| Compound | System | Theory | Remark | Slab energy in excess of the bulk crystal and free H2O at 0 K, divided by the total area of both surfaces [J/m²] | Formation energy relative to monoclinic P21/c bulk and gas-phase H2O at 0 K [meV per cation] |
|---|---|---|---|---|---|
| freestanding Hf0.5Zr0.5O2 membrane with (001) faces and 6 cation layers, derived from the polar oIII polymorph (Pca2_1) | polar axis c, Hf and Zr in alternate planes, with 1 H2O taken up on each face per 26 Å² cell, faces named by its polarization as cut | one-shot HSE06 on r2SCAN+rVV10 orbitals and geometries | not checked against measurements; the film left that phase as it relaxed, and what it became depends on the search | 0.391 | 174.2 |